Compound & Case & Method & Shortest silicon-ruthenium distance [angstrom] & Shortest silicon-aluminum distance [angstrom] & Bader charge q$_B$ of the Si impurity [e] & Extra boundary-normal displacement of the grains compared with the clean boundary (positive = expansion) [angstrom] \\
\hline
Si on the Ru site at the Σ3 (112)[1$\bar{1}$0] symmetric tilt grain boundary of CsCl-type RuAl & 1.15 solute atoms/nm² & r2SCAN meta-GGA & 2.42 & 2.61 & -0.53 & -0.01 \\